Formula, Space group, Case, Method, Remark, Ionization energy [eV]
(10-10)-oriented rhombohedral LiSnS2 surface, R-3m, 4.3 Å film, WC, doubtful: a label or description may not fit the structure that was computed, 5.40
orthorhombic YTeBr, Pmmn, "two-dimensional structure, 2 layers", HSE03, -, 5.87
(010)-oriented monoclinic AgCdInSe3 surface, Cm, 8.5 Å film, PBEsol+D3(BJ), -, 5.53
(11-20)-oriented rhombohedral In3Al2P4Sb surface, R3m, 6.2 Å film, GGA-PBEsol, -, 5.16
(110)-oriented monoclinic Lu2Zr2O7 surface, C2/m, 10.9 Å film, r²SCAN, -, 6.82
(11-20)-oriented trigonal Rb2YScS4 surface, P-3m1, 9.8 Å film, r²SCAN, -, 4.38
Mg2Cd3STe4, Cm, "(010) surface, 6.7 Å film", HSE, -, 6.00
monoclinic ordered PtS1.5Se0.5, P21/m, "two-dimensional structure, 1 layer", BEEF-vdW, -, 6.38